DFT results

Neutral interstitial Cl in ZnLiCl₃ (space group C2/m) (30-atom cell) was studied in r2SCAN+D3(BJ), where its calculated largest energy gap near the Fermi level equals 3.627 eV and its calculated energy gap between occupied and unoccupied states equals 0.944 eV.
BiHgBaNa (space group F4̄3m) was studied in B1WC, where its calculated largest energy gap near the Fermi level equals 1.263 eV and its calculated energy gap between occupied and unoccupied states equals 1.263 eV.
Experimentally, CdO (Fm-3m) has an optical gap of 2.3 eV. CdO (space group Pm3̄n) was studied in r2SCAN meta-GGA, where its calculated largest energy gap near the Fermi level equals 0.567 eV and its calculated energy gap between occupied and unoccupied states equals 0.567 eV.
In experiments on Ga2S3 (Cc), the band gap is 3.2 eV. hexagonal Ga2S3 (space group P61) was studied in HSE06 hybrid DFT, where its calculated largest energy gap near the Fermi level equals 2.935 eV and its calculated energy gap between occupied and unoccupied states equals 2.935 eV.